crystal; symmetry; case; method; remark; result
aqueous conversion of [Cu(C3H4N2)(H2O)3]⁺ (roughly seesaw, singlet, ligand bound by 1 ring N, protonated at ring N) to [Cu(C3H4N2)(H2O)]⁺ (linear, singlet, ligand bound by 1 ring N, protonated at ring N); -; "balanced by liquid water; ligand, in any protonation state: pyrazole"; ωB97M-V/SMD//B3LYP-D4 with no outer waters; not checked against measurements; standard Gibbs energy change at 25 °C -8.9 kJ/mol
the gas-phase dissociative electron attachment e⁻ + Si(nPr)(OMe) → Si(OMe) + nPr⁻; -; -; CCSD(T)//ωB97X-D3(BJ); not checked against measurements; thermochemical threshold energy at 0 K 3.01 eV
Si(111), with one H on each top Si atom; -; "etch step (*Si)SiF3 + F(g) → *Si• + SiF4(g) (F• breaking the last Si-Si back bond; once the site has reacted with 2 HF), 1.15 nm² cell"; RPBE//r2SCAN+rVV10; "not checked against measurements; its electronic state is in doubt"; "reaction energy (from the separated reactants to the adsorbed products, before desorption) -4.86 eV; desorption energy of the gaseous product -0.16 eV"
180° DW on (010) in o-Hf₀.₉₈₆Si₀.₀₁₄O₂ (Pca21); -; with the tetragonal pattern kept and the polar layers in register, one random arrangement of 216 sites; r2SCAN+rVV10; -; "mean bond length of Hf (inside a domain) 2.144 Å; mean bond length of Si (inside a domain) 1.781 Å; mean bond length of Hf (at the wall) 2.163 Å"
unterminated amorphous Al₂O₃; -; reaction SiMe3(NMe2) → SiMe3* + NMe2* (dissociative adsorption), 1.11 nm² cell; RPBE//r2SCAN+rVV10; "r2SCAN+rVV10 missed its lab check on barriers; one patch of a glass that a learned potential made"; "activation barrier (from the adsorbed state) 0.61 eV; transition-state energy (relative to the separated reactants) -0.16 eV; reverse barrier 0.59 eV"
CCCC adsorbed on Ni-terminated δ-Ni2Si(100) (axes b < a < c); -; -; r2SCAN+rVV10//rev-vdW-DF2; the same calculation in rev-vdW-DF2 missed its lab check; formation energy (against CH4(g) and H2(g)) 8.55 eV
indium gallium zinc oxide (ZnInGaO₄); R3m; Fe incorporated on the Zn sublattice, ordered model, charge +2, 4 unpaired electrons; r2SCAN + T-matrix; "not checked against measurements; the defect's scattering is probably a little low; a weak resonance can come from the cell's size; leaves out scattering by the defect's spin or reorientation; the real, disordered material conducts heat much less well"; resonant phonon-scattering frequency 2.2 THz
regular network O atom close to the interface of amorphous HfO₂ on amorphous In₃GaZn₂O₈; -; 2.8 Å into the amorphous In3GaZn2O8 from interface 2, total charge +1, reaction: O-H → H on another O, sought towards the channel's middle; r2SCAN + transition-state theory with a kT/h prefactor; "one path at one site in one model; an end point may not be fully relaxed; the products have a lower arrangement; not checked against measurements"; "log10 of the zero-point-corrected reverse rate per second (at 125 °C) 8.8; log10 of the zero-point-corrected reverse rate per second (at 400 °C) 10.7"
BH₂F on the (0001) surface of ruthenium; -; -; detailed balance with unit sticking on optB88-vdW//rev-vdW-DF2; "the same calculation in rev-vdW-DF2 missed its lab check on binding energies; a bond is so stretched that an adsorbate may be little more than its pieces"; "log10 of the desorption rate constant in s⁻¹ (200 °C) -5.5; log10 of the desorption rate constant in s⁻¹ (300 °C) -1.8; log10 of the desorption rate constant in s⁻¹ (400 °C) 0.8"
MoOF* → MoF* + O* on Mo(110) already carrying 8.9 × 10¹⁴ C adatoms/cm²; -; 1.12 nm² cell; harmonic transition-state theory on optB88-vdW//rev-vdW-DF2; "the same calculation in rev-vdW-DF2 missed its lab check on clean surfaces' barriers; the surface itself rearranges; the layer rearranges into a higher form than its reference, and a lower one may exist; the layer has a lower arrangement that the search missed; may include a further rebuilding of the surface"; log10 of the backward rate constant in s⁻¹ (300 °C, per site at unit coverages) 4.1
amorphous phase of HfSiO₄; -; one H2 molecule, at one cell's lowest site, centred 2.63 Å from the nearest atom of the undisturbed glass, closest contact H to O 2.26 Å; rev-vdW-DF2 on r2SCAN+rVV10 geometries; "not checked against measurements; a learned potential made the glass"; solution energy (from the free gas, negative if bound) -0.11 eV
gaseous Sn(vinyl)3; -; name: trivinyltin; binary-encounter-Bethe (BEB) theory on Hartree-Fock orbitals with an ωB97M-V threshold; not checked against measurements; "electron-impact ionization rate coefficient (Maxwellian electrons, kT = 2 eV) 1e-15 m³/s; electron-impact ionization rate coefficient (Maxwellian electrons, kT = 3 eV) 6.1e-15 m³/s; electron-impact ionization rate coefficient (Maxwellian electrons, kT = 5 eV) 3.2e-14 m³/s; electron-impact ionization rate coefficient (Maxwellian electrons, kT = 10 eV) 1.5e-13 m³/s"